beta-Si3N4, interstitial Zn (Zn_{i}) / DD-RSH-CAM / nearest-neighbour Zn–N distance, charge state +2 2.21 Å / nearest-neighbour Zn–N distance, charge state +1 2.42 Å / nearest-neighbour Zn–N distance, charge state 0 2.61 Å / nearest-neighbour Zn–N distance, charge state -2 2.56 Å / nearest-neighbour Zn–Si distance, charge state -3 2.56 Å